Calculated properties

compound & space group & case & functional & remark & electron affinity [eV] \\
\hline
MgHg$_{4}$S$_{5}$ (magnesium mercury sulfide) & P3m1, #156 & (11$\bar{2}$0) facet, MgHg$_{4}$S$_{5}$ termination above MgHg$_{4}$S$_{5}$, from the bulk band edges & r²SCAN+rVV10 & - & 5.23 \\
MgSb4Se7 & P-3m1 & (0001) surface, ending in Se over Sb and Se, from the bulk band edges & r²SCAN+rVV10 & - & 4.76 \\
Ca$_{2}$BN$_{2}$H & Pnma, #62 & (100) facet, Ca termination above H, from the bulk band edges & DFT-HSE06 & - & -0.26 \\
BaSrO$_{4}$ & C2/m, #12 & (100) facet, 2 O termination above BaSr, from the bulk band edges & DFT-r2SCAN & - & 1.33 \\
BiIn$_{2}$GaS$_{6}$ (bismuth indium gallium sulfide) & P2$_{1}$/m, #11 & (10$\bar{1}$) facet, S (out of InS) termination above In (out of InS) and S, from the bulk band edges & DFT-HSE06 & - & 4.06 \\
half-Heusler NiYSb & - & (111) facet, Sb termination above Ni, from the bulk band edges & DFT-r2SCAN & - & 4.68 \\
beta-lead(II) tellurite & - & (110) facet, a half layer of Pb$_{2}$Te$_{2}$ termination above O, from the bulk band edges & DFT-HSE06 & - & 1.95 \\
lanthanum lutetium oxide (LaLuO$_{3}$) & Pnma, #62 & (100) facet, 2 O termination above LaO, from the bulk band edges & DFT-r2SCAN & - & 0.91 \\
SrGa2S4 & Cccm & (010) surface, ending in half a plane of Sr over S, from the bulk band edges & DFT-r2SCAN & - & 1.46 \\
double perovskite UNiSr$_{2}$O$_{6}$ & - & (001) facet, 2 O termination above NiU, from the bulk band edges & DFT-HSE06 & - & 1.73 \\
Ta$_{2}$Pr$_{2}$O$_{7}$Cl$_{2}$ & C2/m, #12 & (010) facet, Ta2Pr2O7Cl2 termination above Ta2Pr2O7Cl2, from the bulk band edges & DFT-HSE06 & 4f levels left out & 2.61 \\
ilmenite-type zinc metatitanate & - & (10$\bar{1}$4) facet, O termination above 2 O, from the bulk band edges & DFT-r2SCAN & - & 4.07 \\
lecontite (NH$_{4}$NaSO$_{4}$·2H$_{2}$O) & - & (100) facet, O (out of NaO) termination above a half layer of H, Na (out of NaO), O, NH$_{3}$SO, H$_{2}$O$_{3}$, 2 H, 2 H, H$_{2}$O$_{3}$, NH$_{3}$SO, O, NaO, 2 H, NaO and O, from the bulk band edges & r²SCAN+rVV10 & - & 1.16 \\
BaY$_{2}$PtO$_{5}$ (barium yttrium platinum oxide) & P4/mbm, #127 & (001) facet, a half layer of O termination above Y$_{2}$O, from the bulk band edges & DFT-r2SCAN & - & 2.73 \\
Na2LiBe2F7 & P-421m & (110) surface, ending in BeF over 2 F, from the bulk band edges & DFT-HSE06 & - & 0.33 \\
AlGeO$_{3}$ & P$\bar{3}$1m, #162 & (11$\bar{2}$0) facet, 2 O termination above O, from the bulk band edges & DFT-HSE06 & - & 4.12 \\